BeZn3Te4 in P3m1 was studied in MGGAC, where its calculated band gap equals 2.7 eV.
As1 Ba2 F2 Sb1 Zn2 in P4mm was studied in GAM, where its calculated band gap equals 0.2 eV.
Mo2B3 in Imm2 was studied in revTPSS, where its calculated band gap equals 0.0 eV.
InPS3Se in P1 was studied in evGW@r2SCAN, where its calculated band gap equals 3.8 eV.
Within SCAN, Ca2 Ge1 Pd3 in R3̄m is found to have a calculated band gap of 0.0 eV.
B1 C1 Rb1 in P6₃/mmc was studied in LDA, where its calculated band gap equals 0.0 eV.
Within LAK, As2SSe2 in R-3m (-3% biaxial strain in the (0001) plane) is found to have a calculated band gap of 0.7 eV. Measurements on unstrained As2SSe2 (amorphous) find an optical gap of 1.62 eV (298 K, glass; edge at 15% transmission, 0.178 cm thick (absorption about 8 cm-1), optical transmission).
Y2BiSbTe6 in Pm was studied in GLLB-SC, where its calculated band gap equals 1.0 eV.
Ga1 In2 P3 in I4̄m2 was studied in DD-r2SCANH, where its calculated band gap equals 1.6 eV.
Within rSCAN, Cs1 K1 Na2 Te2 in P4mm (+2.4% biaxial strain in (110), no Poisson relaxation) is found to have a calculated band gap of 2.2 eV.
Within LDA, Ca6 S8 Zr1 in Fm3̄m is found to have a calculated band gap of 1.8 eV.
Cu2 Ga1 In1 Se4 in I4̄ was studied in r2SCAN, where its calculated band gap equals 1.4 eV.
Within HSE12, Ni1 S4 Sc2 in C2/m (remark: not the ground state) is found to have a calculated band gap of 2.8 eV.
beta-Si3N4 in P63/m (-0.75% uniaxial strain along [11-20]) was studied in HSE06, where its calculated band gap equals 5.8 eV. As measured, unstrained Si3N4 (amorphous) has a band gap of 5.0 eV (298 K).
ScZrZn6 in P-6m2 was studied in AM05, where its calculated band gap equals 0.0 eV.
In2BrCl in Pm was studied in HSE06, where its calculated band gap equals 1.8 eV.
Within HSE06, Sc2 Se1 in P6₃mc (in the Sc₂S lattice) is found to have a calculated band gap of 0.0 eV.
Br1 Cl3 Cs2 I2 Sn1 in Fmm2 was studied in DD-RSH-CAM, where its calculated band gap equals 3.5 eV.
GaAlN2 in I-42d (+2.4% biaxial strain in the (100) plane, other dimensions held) was studied in optB88-vdW, where its calculated band gap equals 2.7 eV.
Within r2SCAN, Ca1 Ni1 Se2 in Cmcm is found to have a calculated band gap of 0.0 eV.
Pt1 S2 Se2 Ti1 in P3m1 was studied in PBEsol+DMFT, where its calculated band gap equals 0.0 eV.
Al1 Ga4 P5 in I4̄ was studied in HISS, where its calculated band gap equals 2.6 eV.
La1 O9 Sc5 in Cm (-0.8% uniaxial deformation along [010]) was studied in CAM-B3LYP+SOC, where its calculated band gap equals 7.9 eV.
Within r2SCAN, MgTiRhIn in F-43m (on the lattice of MgTiRhAl) is found to have a calculated band gap of 0.8 eV.